the gas-phase silylation Pt(CH3)2(cod) + Si2Cl6 → Pt(SiCl3)(CH3)(cod) + SiCl3CH3, cod: 1,5-cyclooctadiene | ωB97X-D3(BJ) | Pt-Si distance (new bond in the first product) 2.28 Å | Pt-Si Mayer bond order (new bond in the first product) 0.94 | Hirshfeld charge on the Pt in the first product 0.26 e | Si-C distance (new bond in the second product) 1.84 Å | Si-C Mayer bond order (new bond in the second product) 1.18 | Hirshfeld charge on the Si in the second product 0.36 e